[PW91] GeSn (F-43m), 6 GPa (remark: doubtful: it includes the strain energy of another functional's geometry): H − H(Pmma) = -29.90 meV/atom